With r2SCAN+rVV10, we obtain for 2H graphite (carbon) (under +3.6% shear between [11-20] and [0001]) a mean distance to the nearest neighbour of 1.418 Å, a shortest distance from C to its first shell of neighbours of 1.418 Å and a longest distance from C to its first shell of neighbours of 1.418 Å.

With rVV10, we obtain for VNIBr3 [P-1, no. 2] (lattice parameters set to VNICl3 values) a mean distance to the nearest neighbour of 2.110 Å and a mean distance from the Br site to its first shell of neighbours of 2.494 Å.

With HSE06+D3, we obtain for TiBr2 (titanium(II) bromide) [R3m, no. 160] (lattice parameters set to TiCl2 values) a mean distance to the nearest neighbour of 2.523 Å and a mean distance from the Br site to its 3 nearest neighbours of 2.524 Å.

Calculations on Zn2SeTe [R3m, no. 160] (biaxially strained by +3% in the (0001) plane, cell otherwise fixed) with r2SCAN yield a mean distance to the nearest neighbour of 2.546 Å, a shortest distance from Te to its first shell of neighbours of 2.649 Å and a longest distance from Te to its first shell of neighbours of 2.668 Å.

With r2SCAN, we obtain for Ag2TaAsO6 [P-1, no. 2] (lattice parameters set to Ag2VAsO6 values) a mean distance to the nearest neighbour of 1.832 Å and a mean distance from the Ta site to its 4 nearest neighbours of 1.912 Å.

Calculations on IrCu2Al [I4/mmm, no. 139] (lattice parameters set to NiCu2Al values) with r2SCAN yield a mean distance to the nearest neighbour of 2.488 Å and a mean distance from the Ir site to its 12 nearest neighbours of 2.547 Å.

Calculations on Al3NPAs [Imm2, no. 44] (ε = +1% along [010], all other strain components zero) with r2SCAN yield a mean distance to the nearest neighbour of 2.190 Å, a shortest distance from N to its first shell of neighbours of 2.026 Å and a longest distance from N to its first shell of neighbours of 2.045 Å.

Calculations on Zr2TaIr [P4_2/mmc, no. 131] (lattice parameters set to Ti2TaIr values) with r2SCAN yield a mean distance to the nearest neighbour of 2.581 Å and a mean distance from the Zr site to its 14 nearest neighbours of 2.936 Å.

Calculations on Rb2SICl3Br2 [Fmm2, no. 42] (lattice parameters set to Cs2SICl3Br2 values) with r2SCAN yield a mean distance to the nearest neighbour of 2.742 Å and a mean distance from the Rb site to its 12 nearest neighbours of 3.810 Å.

With r2SCAN, we obtain for Sc2MoAl2Ga [C2/m, no. 12] (under +3.6% shear between [010] and [100]) a mean distance to the nearest neighbour of 2.774 Å, a shortest distance from Sc to its first shell of neighbours of 3.044 Å and a longest distance from Sc to its first shell of neighbours of 3.394 Å.

Calculations on LaOsSi3 [I4mm, no. 107] (lattice parameters set to LaFeSi3 values) with r2SCAN yield a mean distance to the nearest neighbour of 2.479 Å and a mean distance from the Os site to its 5 nearest neighbours of 2.340 Å.

With r2SCAN, we obtain for YRuSi [P4/nmm, no. 129] (lattice parameters set to YNiSi values) a mean distance to the nearest neighbour of 2.564 Å and a mean distance from the Ru site to its 4 nearest neighbours of 2.383 Å.

Calculations on SnPbGe2Te6 [P312] (+1% biaxial strain in the (0001) plane, other dimensions held) with r2SCAN+rVV10 yield a mean distance to the nearest neighbour of 2.666 Å, a shortest distance from Te to its first shell of neighbours of 2.589 Å and a longest distance from Te to its first shell of neighbours of 2.589 Å.

Calculations on Sr3BeN2O [P4/mmm, no. 123] (lattice parameters set to Ca3BeN2O values) with r2SCAN yield a mean distance to the nearest neighbour of 2.017 Å and a mean distance from the Sr site to its first shell of neighbours of 2.487 Å.

Calculations on Hf2Ti2CN3 [P-3m1, no. 164] (lattice parameters set to Hf2Zr2CN3 values) with r2SCAN yield a mean distance to the nearest neighbour of 2.276 Å and a mean distance from the Ti site to its 6 nearest neighbours of 2.258 Å.

With r2SCAN, we obtain for TiS2 (titanium disulphide) [Pca2_1, no. 29] (lattice parameters set to HfS2 values) a mean distance to the nearest neighbour of 2.394 Å and a mean distance from the Ti site to its 7 nearest neighbours of 2.604 Å.